Calculated properties

Compound; Space group; Case; Theory; Remark; Result
Si-I; -; complex of a nitrogen interstitial and an oxygen interstitial (N_i–O_i), charge -1; DFT (r2SCAN); "such values missed their lab check; one k-point can split like atoms by about 0.3 eV; the frozen core may make Si's shifts 10 to 20% too large"; "initial-state Si 2p binding-energy shift from the perfect crystal (mean over 2 atoms 4.1 Å from the defect's centre) -0.35 eV; initial-state Si 2p binding-energy shift from the perfect crystal (mean over 2 atoms 4.2 Å from the defect's centre) -0.42 eV; initial-state Si 2p binding-energy shift from the perfect crystal (one atom 4.5 Å from the defect's centre) -0.12 eV; initial-state Si 2p binding-energy shift from the perfect crystal (one atom 4.7 Å from the defect's centre) -0.14 eV"
α-quartz SiO2; P3221; F on O's site next to a vacancy of Si, charge -3; DFT (r2SCAN); "such values missed their lab check; an unsure alignment; the frozen core may make Si's shifts 10 to 20% too large"; "initial-state Si 2p binding-energy shift from the perfect crystal (one atom 1.7 Å from the defect's centre, the lower in value of 2 sorts there) -2.67 eV; initial-state Si 2p binding-energy shift from the perfect crystal (one atom 1.7 Å from the defect's centre, the higher in value of 2 sorts there) -2.11 eV; initial-state Si 2p binding-energy shift from the perfect crystal (one atom 3.6 Å from the defect's centre) -3.79 eV; initial-state Si 2p binding-energy shift from the perfect crystal (one atom 4.2 Å from the defect's centre) -1.92 eV; initial-state Si 2p binding-energy shift from the perfect crystal (one atom 4.5 Å from the defect's centre) -1.52 eV; initial-state Si 2p binding-energy shift from the perfect crystal (one atom 5.7 Å from the defect's centre) -3.38 eV"
β-Si3N4; -; complex of germanium at the silicon position and phosphorus at the silicon position (GeSi–PSi), charge +1; DFT (r2SCAN); such values missed their lab check; initial-state Si 2p binding-energy shift from the perfect crystal (one atom 4.4 Å from the defect's centre) 0.65 eV
4H-SiC; P63mc, no. 186; complex of boron at the silicon position and boron at the silicon position (BSi–BSi), 4H polytype, charge 0, on the Si site with 4 C at 1.89 to 1.90 Å; DFT (r2SCAN); such values missed their lab check; "initial-state Si 2p binding-energy shift from the perfect crystal (one atom 3.2 Å from the defect's centre) -0.06 eV; initial-state Si 2p binding-energy shift from the perfect crystal (one atom 3.4 Å from the defect's centre) -0.16 eV; initial-state C 1s binding-energy shift from the perfect crystal (one atom 3.5 Å from the defect's centre) 0.79 eV; initial-state Si 2p binding-energy shift from the perfect crystal (one atom 3.8 Å from the defect's centre) 0.09 eV; initial-state Si 2p binding-energy shift from the perfect crystal (one atom 3.9 Å from the defect's centre) -0.02 eV; initial-state C 1s binding-energy shift from the perfect crystal (one atom 3.9 Å from the defect's centre) 0.17 eV"